Calculated properties

r2SCAN predicts that monoclinic AgSbO3 [C2/m] (at 600 K) has a lattice thermal conductivity along the a axis within a single 100 nm grain of 1.8 W/mK, a grain-interior phonon thermal conductivity parallel to b at 100 nm grain size of 1.4 W/mK and an intragranular κ_lat along the c axis (grain size 100 nm) of 0.86 W/mK.
r2SCAN gives Ba2ZnGe2OS6 [P-421m] (at 300 K) a lattice thermal conductivity along the a axis within a single 100 nm grain of 1.3 W/mK, a grain-interior phonon thermal conductivity parallel to b at 100 nm grain size of 1.3 W/mK and an intragranular κ_lat along the c axis (grain size 100 nm) of 1.3 W/mK.
r2SCAN predicts that tetragonal ThNCl [P4/nmm] (at 300 K) has a lattice thermal conductivity along the a axis within a single 100 nm grain of 8.6 W/mK, a grain-interior phonon thermal conductivity parallel to b at 100 nm grain size of 8.6 W/mK and an intragranular κ_lat along the c axis (grain size 100 nm) of 1.2 W/mK.
r2SCAN gives orthorhombic SrWON2 [Pca2_1] (at 600 K) a lattice thermal conductivity along the a axis within a single 100 nm grain of 3.2 W/mK, a grain-interior phonon thermal conductivity parallel to b at 100 nm grain size of 3.0 W/mK and an intragranular κ_lat along the c axis (grain size 100 nm) of 2.6 W/mK.
r2SCAN+rVV10 predicts that tetragonal CsMnP [P4/nmm] (at 600 K) has a lattice thermal conductivity along the a axis within a single 100 nm grain of 1.8 W/mK, a grain-interior phonon thermal conductivity parallel to b at 100 nm grain size of 1.8 W/mK and an intragranular κ_lat along the c axis (grain size 100 nm) of 0.46 W/mK.
r2SCAN gives monoclinic CuAuF6 [P2_1/c] (at 300 K) a lattice thermal conductivity along the a axis within a single 100 nm grain of 3.8 W/mK, a grain-interior phonon thermal conductivity parallel to b at 100 nm grain size of 4.2 W/mK and an intragranular κ_lat along the c axis (grain size 100 nm) of 3.8 W/mK.
r2SCAN predicts that trigonal MgPdTeO6 [P-31c] (at 300 K) has a lattice thermal conductivity along the a axis within a single 100 nm grain of 13 W/mK, a grain-interior phonon thermal conductivity parallel to b at 100 nm grain size of 13 W/mK and an intragranular κ_lat along the c axis (grain size 100 nm) of 4.1 W/mK.
r2SCAN+U predicts that orthorhombic V2SiO4 [Pnma] (at 600 K) has a lattice thermal conductivity along the a axis within a single 100 nm grain of 4.6 W/mK, a grain-interior phonon thermal conductivity parallel to b at 100 nm grain size of 6.1 W/mK and an intragranular κ_lat along the c axis (grain size 100 nm) of 7.9 W/mK.
r2SCAN gives rhombohedral Ca2BiSbO6 [R3] (at 600 K) a lattice thermal conductivity along the a axis within a single 100 nm grain of 1.8 W/mK, a grain-interior phonon thermal conductivity parallel to b at 100 nm grain size of 1.8 W/mK and an intragranular κ_lat along the c axis (grain size 100 nm) of 1.5 W/mK.
r2SCAN+U predicts that FeAsO4 [P-1] (at 600 K) has a lattice thermal conductivity along the a axis within a single 100 nm grain of 2.7 W/mK, a grain-interior phonon thermal conductivity parallel to b at 100 nm grain size of 2.8 W/mK and an intragranular κ_lat along the c axis (grain size 100 nm) of 4.2 W/mK.
r2SCAN gives La6TeO12 [R-3] (at 300 K) a lattice thermal conductivity along the a axis within a single 100 nm grain of 2.8 W/mK, a grain-interior phonon thermal conductivity parallel to b at 100 nm grain size of 2.8 W/mK and an intragranular κ_lat along the c axis (grain size 100 nm) of 3.3 W/mK.
r2SCAN predicts that monoclinic Sr2Cu(BO3)2 [C2/m] (at 300 K) has a lattice thermal conductivity along the a axis within a single 100 nm grain of 1.5 W/mK, a grain-interior phonon thermal conductivity parallel to b at 100 nm grain size of 4.2 W/mK and an intragranular κ_lat along the c axis (grain size 100 nm) of 2.7 W/mK.
r2SCAN gives monoclinic CaMg5Se6 [C2/m] (at 300 K) a lattice thermal conductivity along the a axis within a single 100 nm grain of 2.6 W/mK, a grain-interior phonon thermal conductivity parallel to b at 100 nm grain size of 2.4 W/mK and an intragranular κ_lat along the c axis (grain size 100 nm) of 2.6 W/mK.
r2SCAN gives KBiO2 [C2/c] (at 300 K) a lattice thermal conductivity along the a axis within a single 100 nm grain of 1.6 W/mK, a grain-interior phonon thermal conductivity parallel to b at 100 nm grain size of 0.89 W/mK and an intragranular κ_lat along the c axis (grain size 100 nm) of 1.6 W/mK.
r2SCAN gives Cd2P3I [C2/c] (at 600 K) a lattice thermal conductivity along the a axis within a single 100 nm grain of 0.79 W/mK, a grain-interior phonon thermal conductivity parallel to b at 100 nm grain size of 0.77 W/mK and an intragranular κ_lat along the c axis (grain size 100 nm) of 0.96 W/mK.
r2SCAN+U gives trigonal MnPdTeO6 [P-31c] (at 600 K) a lattice thermal conductivity along the a axis within a single 100 nm grain of 5.5 W/mK, a grain-interior phonon thermal conductivity parallel to b at 100 nm grain size of 5.5 W/mK and an intragranular κ_lat along the c axis (grain size 100 nm) of 2.2 W/mK.